B3LYP-D4/C-PCM gives the second transition state for H<sub>3</sub>PO<sub>4</sub>-assisted hydrolysis of the Si–N bond in the silicon nitride cluster model Si(OH)<sub>3</sub>-NH<sub>2</sub> in aqueous solution (3 further explicit waters, etchant at 1 mol/L, associative path; at this point: H transfer) a silicon–nitrogen separation along the bond to the leaving group of 1.964 Å and an imag. freq. (abs. value) of 639 cm⁻¹.
B3LYP-D4/C-PCM predicts that the second transition state in the aqueous cleavage of the Si-N bond of SiH2(NH2)-NHSiH3 (a cluster model of hydrogen-rich nitride or polysilazane) by water (3 further explicit waters, in pure water, associative path; at this point: H transfer) has a silicon–nitrogen separation along the bond to the leaving group of 1.929 Å and an imag. freq. (abs. value) of 852 cm⁻¹.
B3LYP-D4/C-PCM predicts that the second intermediate in the aqueous cleavage of the Si-N bond of Si(NH2)2F-NHSiH3 (a cluster model of silicon nitride) by F⁻ (4 further explicit waters, etchant at 1 mol/L, associative path; at this point: adduct) has a silicon–nitrogen separation along the bond to the leaving group of 1.734 Å, a new Si–O bond length of 1.688 Å and a ∠(new ligand–central atom–leaving group) of 119 degrees.
B3LYP-D4/C-PCM predicts that the third transition state in the aqueous cleavage of the Si-N bond of Si(NH2)3-NHSiH3 (a cluster model of silicon nitride) by F⁻ (3 further explicit waters, etchant at 1 mol/L, associative path; at this point: Si-N breaks) has a silicon–nitrogen separation along the bond to the leaving group of 2.420 Å and an imag. freq. (abs. value) of 152 cm⁻¹.
ωB97X-D3(BJ) gives the transition state of the gas-phase reaction Si(CH3)3(NHSi(CH3)3) + SiF(OSiH3)3 → SiF(CH3)3 + Si(CH3)3(NHSi(OSiH3)3) (singlet path; second reactant: a molecular model of a fluoride; surface modeled: silica) a breaking silicon–nitrogen bond distance of 1.96 Å, a bond order (Mayer) of the Si–N bond undergoing cleavage of 0.67, a breaking silicon–fluorine bond distance of 2.26 Å, a bond order (Mayer) of the Si–F bond undergoing cleavage of 0.23, a forming Si–F bond length of 1.87 Å and a Mayer bond order of the incipient Si···F bond of 0.58.
B3LYP-D4/C-PCM gives the third transition state in the aqueous cleavage of the Si-N bond of Si(NH2)2F-NHSiH3 (a cluster model of silicon nitride) by acid hydrolysis with H3O⁺ (4 further explicit waters, etchant at 1 mol/L, associative path; at this point: H transfer) a silicon–nitrogen separation along the bond to the leaving group of 1.807 Å and an imag. freq. (abs. value) of 826 cm⁻¹.
B3LYP-D4/C-PCM predicts that the second transition state in the aqueous cleavage of the Si-N bond of Si(NH2)-NH at a corner of the cage Si4(NH)6, whose other corners bear H (a cluster model of silicon nitride) by acid hydrolysis with H3O⁺ (3 further explicit waters, etchant at 1 mol/L, associative path; at this point: Si-N breaks) has a silicon–nitrogen separation along the bond to the leaving group of 2.348 Å and an imag. freq. (abs. value) of 131 cm⁻¹.
B3LYP-D4/C-PCM predicts that the sixth intermediate in the aqueous cleavage of the Si-N bond of Si(NH2)3-NHSiH3 (a cluster model of silicon nitride) by acid hydrolysis with H3O⁺ (3 further explicit waters, etchant at 1 mol/L, associative path; at this point: adduct) has a silicon–nitrogen separation along the bond to the leaving group of 2.031 Å.
B3LYP-D4/C-PCM gives the fifth intermediate in the aqueous cleavage of the Si-N bond of Si(NHSiH3)F2-NHSiH3 (a cluster model of silicon nitride) by HF with H3O⁺ (3 further explicit waters, etchant at 1 mol/L, its parts already together, associative path; at this point: adduct) a silicon–nitrogen separation along the bond to the leaving group of 1.944 Å, a new Si–O bond length of 1.755 Å and a ∠(new ligand–central atom–leaving group) of 91 degrees.
B3LYP-D4/C-PCM gives the second transition state in the aqueous cleavage of the Si-N bond of Si(NHSiH3)(OSiH3)(OH)-NHSiH3 (a cluster model of silicon oxynitride) by H3PO4 (3 further explicit waters, etchant at 1 mol/L, associative path; at this point: Si-N breaks) a silicon–nitrogen separation along the bond to the leaving group of 2.558 Å and an imag. freq. (abs. value) of 109 cm⁻¹.
B3LYP-D4/C-PCM gives the third transition state for Si–N bond cleavage by aqueous HF<sub>2</sub>⁻ in the silicon nitride cluster model Si(NH<sub>2</sub>)F<sub>2</sub>-N(SiH<sub>3</sub>)<sub>2</sub> (3 further explicit waters, etchant at 1 mol/L, associative path; at this point: Si-O forms) a silicon–nitrogen separation along the bond to the leaving group of 1.739 Å, an imag. freq. (abs. value) of 71 cm⁻¹, a forming Si–O bond distance of 3.050 Å and an angle of the bond being formed to the leaving-group bond of 180 degrees.
B3LYP-D4/C-PCM gives the second transition state in the aqueous cleavage of the Si-N bond of Si(OPO(OH)2)(OH)2-NHSiH3 (a cluster model of nitride in phosphoric acid) by water (3 further explicit waters, in pure water, associative path; at this point: H transfer) a silicon–nitrogen separation along the bond to the leaving group of 1.962 Å and an imag. freq. (abs. value) of 768 cm⁻¹.
B3LYP-D4/C-PCM predicts that the second intermediate in the aqueous cleavage of the Si-N bond of SiF3-NH2 (a cluster model of silicon nitride) by F⁻ (3 further explicit waters, etchant at 1 mol/L, associative path; at this point: adduct) has a silicon–nitrogen separation along the bond to the leaving group of 1.810 Å, a new Si–O bond length of 1.988 Å and a ∠(new ligand–central atom–leaving group) of 89 degrees.
B3LYP-D4/C-PCM predicts that transition state 1 of the aqueous SiF<sub>3</sub>-N(SiH<sub>3</sub>)<sub>2</sub> + HF reaction (Si-N cleavage, silicon nitride cluster model) (3 further explicit waters, etchant at 1 mol/L, associative path; at this point: Si-F forms and 2 H transfers) has a silicon–nitrogen separation along the bond to the leaving group of 1.685 Å, an imag. freq. (abs. value) of 180 cm⁻¹, a forming Si–F bond distance of 2.387 Å and an angle of the bond being formed to the leaving-group bond of 82 degrees.
B3LYP-D4/C-PCM predicts that the first intermediate in the aqueous cleavage of the Si-N bond of Si(NH2)3-NHSiH3 (a cluster model of silicon nitride) by H2O2 (keeping its O-O bond) (3 further explicit waters, etchant at 1 mol/L, associative path; at this point: adduct) has a silicon–nitrogen separation along the bond to the leaving group of 1.747 Å, a new Si–O bond length of 1.791 Å and a ∠(new ligand–central atom–leaving group) of 86 degrees.
B3LYP-D4/C-PCM gives the second intermediate in the aqueous cleavage of the Si-N bond of Si(NH2)3-N(CH3)2 (a cluster model of SiCN) by F⁻ (3 further explicit waters, etchant at 1 mol/L, associative path; at this point: adduct) a silicon–nitrogen separation along the bond to the leaving group of 2.065 Å, a new Si–F bond length of 1.738 Å and a ∠(new ligand–central atom–leaving group) of 177 degrees.
B3LYP-D4/C-PCM gives the sixth transition state in the aqueous cleavage of the Si-N bond of Si(OSiH3)(NH2)2-NHSiH3 (a cluster model of silicon oxynitride) by acid hydrolysis with H3O⁺ (3 further explicit waters, etchant at 1 mol/L, associative path; at this point: Si-N breaks) a silicon–nitrogen separation along the bond to the leaving group of 2.601 Å and an imag. freq. (abs. value) of 105 cm⁻¹.
B3LYP-D4/C-PCM predicts that the seventh transition state in the aqueous cleavage of the Si-N bond of Si(NH2)2F-N(SiH3)2 (a cluster model of silicon nitride) by water (3 further explicit waters, in pure water, associative path; at this point: Si-N breaks) has a silicon–nitrogen separation along the bond to the leaving group of 2.417 Å and an imag. freq. (abs. value) of 88 cm⁻¹.
B3LYP-D4/C-PCM gives the first intermediate of Si-N bond cleavage by HF in the silicon nitride cluster model Si(NH<sub>2</sub>)F<sub>2</sub>-N(SiH<sub>3</sub>)<sub>2</sub> in water (3 further explicit waters, etchant at 1 mol/L, associative path; at this point: adduct) a silicon–nitrogen separation along the bond to the leaving group of 1.727 Å.
B3LYP-D4/C-PCM gives the first intermediate in the aqueous cleavage of the Si-N bond of SiF2-NH in the ring SiF2NH(SiH2NH)2 (a cluster model of silicon nitride) by acid hydrolysis with H3O⁺ (3 further explicit waters, etchant at 1 mol/L, associative path; at this point: adduct) a silicon–nitrogen separation along the bond to the leaving group of 1.741 Å, a new Si–O bond length of 1.724 Å and a ∠(new ligand–central atom–leaving group) of 122 degrees.
B3LYP-D4/C-PCM gives the first intermediate in the aqueous cleavage of the Si-N bond of Si(NH2)3-N(SiH3)2 (a cluster model of silicon nitride) by water (helped by H2PO4⁻) (3 further explicit waters, etchant at 1 mol/L, associative path; at this point: adduct) a silicon–nitrogen separation along the bond to the leaving group of 1.762 Å, a new Si–O bond length of 1.855 Å and a ∠(new ligand–central atom–leaving group) of 94 degrees.
B3LYP-D4/C-PCM predicts that the sixth intermediate in the aqueous cleavage of the Si-N bond of Si(NH2)2(OH)-N(SiH3)2 (a cluster model of silicon nitride) by water (helped by H3PO4) (3 further explicit waters, etchant at 1 mol/L, associative path; at this point: adduct) has a silicon–nitrogen separation along the bond to the leaving group of 1.802 Å.
B3LYP-D4/C-PCM predicts that the second transition state in the aqueous cleavage of the Si-N bond of SiF3-NHSiH3 (a cluster model of silicon nitride) by water (helped by F⁻) (3 further explicit waters, etchant at 1 mol/L, associative path; at this point: Si-O forms) has a silicon–nitrogen separation along the bond to the leaving group of 1.741 Å, an imag. freq. (abs. value) of 88 cm⁻¹, a forming Si–O bond distance of 2.599 Å and an angle of the bond being formed to the leaving-group bond of 81 degrees.
B3LYP-D4/C-PCM predicts that the second transition state in the aqueous cleavage of the Si-N bond of SiF3-NHSi(OH)3 (a cluster model of silicon nitride) by HF (3 further explicit waters, etchant at 1 mol/L, associative path; at this point: H transfer) has a silicon–nitrogen separation along the bond to the leaving group of 1.795 Å and an imag. freq. (abs. value) of 974 cm⁻¹.
B3LYP-D4/C-PCM predicts that the fourth transition state in the aqueous cleavage of the Si-N bond of Si(NH2)3-NHSiH3 (a cluster model of silicon nitride) by water (3 further explicit waters, in pure water, associative path; at this point: Si-N breaks) has a silicon–nitrogen separation along the bond to the leaving group of 2.538 Å and an imag. freq. (abs. value) of 130 cm⁻¹.
B3LYP-D4/C-PCM gives the fourth transition state in the aqueous cleavage of the Si-N bond of Si(NH2)F2-NH2 (a cluster model of silicon nitride) by water (helped by H3PO4) (3 further explicit waters, etchant at 1 mol/L, associative path; at this point: H transfer) a silicon–nitrogen separation along the bond to the leaving group of 1.926 Å and an imag. freq. (abs. value) of 528 cm⁻¹.
B3LYP-D4/C-PCM predicts that the first intermediate in the aqueous cleavage of the Si-N bond of Si(OH)2-NH in the ring Si(OH)2NH(SiH2NH)2 (a cluster model of silicon nitride) by F⁻ (3 further explicit waters, etchant at 1 mol/L, associative path; at this point: adduct) has a silicon–nitrogen separation along the bond to the leaving group of 1.766 Å, a new Si–F bond length of 1.854 Å and a ∠(new ligand–central atom–leaving group) of 85 degrees.
B3LYP-D4/C-PCM predicts that the fourth transition state in the aqueous cleavage of the Si-N bond of Si(NH2)3-NHSiH3 (a cluster model of silicon nitride) by HF (3 further explicit waters, etchant at 1 mol/L, associative path; at this point: Si-N breaks) has a silicon–nitrogen separation along the bond to the leaving group of 2.562 Å and an imag. freq. (abs. value) of 88 cm⁻¹.
ωB97X-D3(BJ) gives the transition state of the gas-phase silylation SiH3N(CH3)2 + SiHCl3 → SiH3SiCl3 + HN(CH3)2 (singlet path, step 1 of 2) a Si–N distance (bond broken in the reaction) of 1.85 Å, a Mayer bond index of the Si-N bond that the reaction cleaves of 0.79, a H–Si distance (bond broken in the reaction) of 2.31 Å, a Mayer bond index of the H-Si bond that the reaction cleaves of 0.12, an interatomic distance for the Si-Si bond made in the reaction of 4.20 Å and a bond order (Mayer) of the Si-Si bond created by the reaction of 0.00.
B3LYP-D4/C-PCM predicts that the fourth intermediate in the aqueous cleavage of the Si-N bond of Si(NH2)2F-NH2 (a cluster model of silicon nitride) by H3PO4 (3 further explicit waters, etchant at 1 mol/L, associative path; at this point: adduct) has a silicon–nitrogen separation along the bond to the leaving group of 1.909 Å.
B3LYP-D4/C-PCM predicts that the intermediate in the aqueous cleavage of the Si-N bond of Si(OH)2-NH in the ring Si(OH)2NH(SiH2NH)2 (a cluster model of silicon nitride) by HF2⁻ (3 further explicit waters, etchant at 1 mol/L, associative path; at this point: adduct) has a silicon–nitrogen separation along the bond to the leaving group of 1.978 Å, a new Si–F bond length of 1.722 Å and a ∠(new ligand–central atom–leaving group) of 175 degrees.
B3LYP-D4/C-PCM predicts that the first transition state in the aqueous cleavage of the Si-N bond of SiH2(NH2)-NHSiH3 (a cluster model of hydrogen-rich nitride or polysilazane) by F⁻ (3 further explicit waters, etchant at 1 mol/L, associative path; at this point: Si-F forms) has a silicon–nitrogen separation along the bond to the leaving group of 1.727 Å, an imag. freq. (abs. value) of 52 cm⁻¹, a forming Si–F bond distance of 2.998 Å and an angle of the bond being formed to the leaving-group bond of 80 degrees.